PBEsol gives SnTaNbO6 (space group #8) a hole effective mass (harmonic mean over directions) of 1.850 mₑ.
GAM predicts that YRhH6 (space group R-3m) has a theoretical band gap of 0.94 eV.
WC gives MgAg2SiTe4 (space group #121) (-2% (100) biaxial strain) a theoretical smallest valence-to-conduction band gap at the same k-point of 0.502 eV.
PET-MAD-S 1.6+D3(BJ) (machine-learned potential) predicts that YFI2 (space group P63/mmc) has an elastic constant C44 of 8.16 GPa and an isotropic Poisson ratio (VRH) of 0.260.
r2SCAN gives Al2PSb (space group P3m1) (at 1 GPa) a V/N of 24.4 Å³/atom.
SevenNet-l3i5 (machine-learned potential) predicts that AgLa2C3O9F (space group #187) (remark: without LO-TO splitting) has a highest Γ-point phonon frequency of 1421 1/cm.
LDA gives RbK2H2F (space group #139) (+1.5% (001) biaxial strain) a V/N of 20.4 Å³/atom.
PBEsol predicts that Nb5Mo3 (space group #123) (P = 4.5 GPa) has a lowest ω_opt(Γ) (< 0 if imaginary) of 60.75 1/cm.